CsRbTe3 (Cmc2_1, #36), (110) face, 6.8 Å thick layer
functional: HSE06
calculated direct gap Eg,dir: 1.941 eV

Ti8Sn (I4/mmm, #139), C_i⁰ defect, 27-atom supercell, Sn-rich conditions
functional: r2SCAN+SOC
remark: doubtful: it includes the strain energy of another functional's geometry
energy of formation: -2.09 eV